DFT results

Within PBEsol, Ir adatom on Pt(2 ML)/Ir(111), pseudomorphic (remark: not checked against measurements; functionals disagree on its spin; the added element's arrangement is assumed) is found to have a lowest hopping diffusion barrier of 0.243 eV.
Within PBEsol, a single Mo adatom on one layer of pseudomorphic Co on Rh(111) (remark: not checked against measurements; the adatom is metastable, as it's lower once it enters or rearranges the surface; it's partly embedded in the top layer; the added element's arrangement is assumed) is found to have a lowest hopping diffusion barrier of 0.641 eV and an energy barrier for the exchange mechanism with a surface atom of 0.496 eV.
Within RPBE, a gold adatom on aluminum (111) (remark: the same calculation in r2SCAN+rVV10 missed its lab check on barriers) is found to have a lowest hopping diffusion barrier of 0.127 eV and an energy barrier for the exchange mechanism with a surface atom of 0.552 eV.
a single Ru adatom on Ru(0001) with Si in a quarter of its top layer was studied in RPBE (remark: not checked against measurements; the added element's arrangement is assumed), where its lowest hopping diffusion barrier equals 0.962 eV and its energy barrier for the exchange mechanism with a surface atom equals 1.008 eV.